Simulation summary

When Mn3InC (Pm-3m) is calculated with PBE (remark: doubtful), the volume is 12.2 Å³ per atom.
When MoRu (P-6m2) (pressure: 2.5 GPa) is calculated with PBEsol, the D(E) averaged from about 0.2 eV below to about 0.2 eV above EF is 0.883 states/eV per atom and the ⟨vF⟩ is 5.159 10⁵ m/s.
When MgZn3O4 (P3m1) is calculated with r2SCAN, the elastic stiffness constant C33 is 201.3 GPa and the elastic stiffness constant C44 is 41.75 GPa.
When Sb2AlP3 (P-6m2) is calculated with LDA, the D(E) averaged from about 0.2 eV below to about 0.2 eV above EF is 0.303 states/eV per atom.